First-principles data

| crystal | system | method | remark | result |
|---|---|---|---|---|
| W substituting for Si at the coincidence interface of C54 TiSi2(001) with two sheets of graphene | one solute atom per 0.59 nm², matched at 1:4 surface cells, rotated by 0.1°, graphene strained by -2.8% and -3.4%, with a the shortest axis and c the longest | rev-vdW-DF2 | not checked against measurements; an idealized interface, with no sites tried inside the graphene | minimum segregation energy over all sites, relative to a substitutional site in bulk TiSi₂ (negative if bound) -1.55 eV |
| Mn substituting for Si at the coincidence interface of C54 TiSi2(001) with Ti-terminated TiN(111) | substituting on the most open Si site, one solute atom per 1.38 nm², matched at 7:19 surface cells, rotated by 4.2°, TiN strained by -3.1% and -3.6%, with a the shortest axis and c the longest | r²SCAN | not checked against measurements; an idealized interface, with no sites tried inside the TiN; may depend strongly on the coverage; the host has moments that may be an artifact; the interface was relaxed in a higher electronic state; the solute relaxes over 1 Å off that site | solute segregation energy, referenced to a substitutional site in bulk TiSi₂ (negative values favour segregation) -0.58 eV |
| Zn-for-Ti substitution at the (131) twin interface in TiSi₂ with the C54 structure | substituting on the most compressed Ti site, one solute atom per 0.73 nm², with a the shortest axis and c the longest | r²SCAN | not checked against measurements | solute segregation energy, referenced to a substitutional site in bulk TiSi₂ (negative values favour segregation) 0.26 eV |
| P substituting for Ti at the coincidence interface of C54 TiSi2(001) with bcc Ta(110) | one solute atom per 1.18 nm², matched at 6:15 surface cells, rotated by 10.7°, Ta strained by 1.6% and 0.2%, with a the shortest axis and c the longest | RPBE | not checked against measurements; an idealized interface, with no sites tried inside the Ta; the solute relaxes over 1 Å off that site | minimum segregation energy over all sites, relative to a substitutional site in bulk TiSi₂ (negative if bound) -3.16 eV |
| Ru_Ti substitutional defect at the coherent heterointerface of C54 TiSi₂(001) and α-quartz SiO₂(0001) (O-terminated) | substituting for Ti 1.3 Å from the interface plane, one solute atom per 0.59 nm², matched at 1:1 surface cells, rotated by 0.1°, SiO2 strained by -2.9% and -3.4%, with a the shortest axis and c the longest | r²SCAN | not checked against measurements; an idealized interface, with no sites tried inside the SiO2 | solute segregation energy, referenced to a substitutional site in bulk TiSi₂ (negative values favour segregation) -0.43 eV |